[r2SCAN] Hf3TaN (Pm-3m), (100)-oriented surface, HfTa-terminated, with Hf2N beneath: E_vac − E_F = 4.17 eV